Computed values

the product complex for the gas-phase ligand-exchange reaction HfI$_{4}$ + Al(C$_{2}$H$_{5}$)$_{3}$ → Hf(C$_{2}$H$_{5}$)I$_{3}$ + Al(C$_{2}$H$_{5}$)$_{2}$I (singlet state) was studied in ωB97X-D3(BJ), where its I-Al Mayer bond order (additional bond between the two reactants) equals 0.64 and its total Hirshfeld charge on the first reactant's atoms equals 0.09 e.